Computed values

r2SCAN with spin–orbit coupling gives MnRhPd14 (Amm2) a MAE/V of 0.21 MJ/m³ and a magneto-crystalline anisotropy energy E_MCA of 0.16 meV per magnetic atom.

r2SCAN with spin–orbit coupling predicts that electrons in CaSn4Te5 (Immm) (remark: The undoped crystal's own electrons and holes change the coefficient by 10 μV/K or more up to 10¹⁸ per cm³ at 600 K and up to 10¹⁹ at 900 K, and the second set's often at heavier doping and lower temperature too. Those values, of which some even have their sign reversed, hang on the gap, and on giving electrons and holes the same relaxation time. r2SCAN usually makes a gap too narrow. HSE06 gives these bands a gap of 0.40 eV) has a largest ratio of power factor to scattering time at 300 K of 16 ×10¹⁰ W/(m K² s), a largest ratio of power factor to scattering time at 600 K of 63 ×10¹⁰ W/(m K² s) and a largest ratio of power factor to scattering time at 900 K of 130 ×10¹⁰ W/(m K² s).

hybrid DFT (HSE06) predicts that Rb3Ba2CeO6 (C2/m) has a largest unsigned sphere-projected magnetic moment among oxygen sites of 0.44 μB.

r2SCAN with HSE06 band edges predicts that a Mn dopant on a Zr site in ZrP2O7 (Pnnm) (growth conditions most conducive to defect formation) (remark: further charges may be stable; The perfect crystal gains by a distortion that a defect or a carrier set off in another calculation, so it is probably unstable at 0 K, and these numbers are for the undistorted form) has an energy of formation for net charge +3 with the electron chemical potential at the VBM of 1.95 eV and an energy of formation for net charge +1 with the electron chemical potential at the VBM of 1.49 eV.

r2SCAN+rVV10 predicts that a film of NbP (001) [I4_1md] on Nb (100) [Im-3m] (remark: the work of separation and contact potential missed their lab checks) has a W_sep of 4.80 J/m^2 and a contact potential of 0.97 eV.

r2SCAN with spin–orbit coupling gives p-type carriers in Y2ZnO4 (C2/m) a largest ratio of power factor to scattering time at 900 K of 21 ×10¹⁰ W/(m K² s).

DD-RSH-CAM gives a Nb dopant on a Sn site in 4H-SnS2 a (0/-1) defect level above the top of the valence band of 2.00 eV and a (0/-1) defect level below the bottom of the conduction band of 0.53 eV.

DFT (r2SCAN) predicts that TmAu3Al7 (R-3c) has a principal component of the electric field gradient at the gold site of -5.97 ×10²¹ V/m², a η_Q(Au) of 0.83, a magnitude of C_Q(Au) of 78.9 MHz and a highest nuclear quadrupole resonance frequency of gold of 43.8 MHz.